Simulation summary

With PET-OMat-S (machine-learned potential), we obtain for SrPdNi₄ [No. 187] a lowest ω_opt(Γ) (< 0 if imaginary) of 79.52 cm⁻¹.

With r2SCAN, we obtain for ZnMnGe [No. 129] (remark: not the ground state; doubtful) a lowest ω_opt(Γ) (< 0 if imaginary) of 86.40 cm⁻¹.

With MACE-MPA-0+D3(BJ) (machine-learned potential), we obtain for SrCa₂Al₄O₉ [No. 155] a lowest ω_opt(Γ) (< 0 if imaginary) of -123.0 cm⁻¹.

Calculations on C₄H₁₂I₄N₂ [No. 2] (1.5 GPa) with PBEsol yield a lowest ω_opt(Γ) (< 0 if imaginary) of 45.06 cm⁻¹.

Calculations on tetragonal Y₂Ge₂O₇ with r2SCAN+D3(BJ)-ATM yield a lowest ω_opt(Γ) (< 0 if imaginary) of 64.73 cm⁻¹, an orientationally averaged electronic relative permittivity ε_r,∞ of 3.489, a directionally averaged long-wavelength refractive index of 1.868 and a birefringence Δn (n_e − n_o) of -0.013. Measurements on it find a refractive index of 1.84.

With MACE-MPA-0 (machine-learned potential), we obtain for MgCd5S4Te2 [P3m1] a lowest ω_opt(Γ) (< 0 if imaginary) of 20.33 cm⁻¹.

With PET-MAD-S 1.6 (machine-learned potential), we obtain for ScHfGa [No. 129] a lowest ω_opt(Γ) (< 0 if imaginary) of 68.94 cm⁻¹.

With PET-OMat-S (machine-learned potential), we obtain for Co₇Ge [No. 225] a lowest ω_opt(Γ) (< 0 if imaginary) of 106.2 cm⁻¹.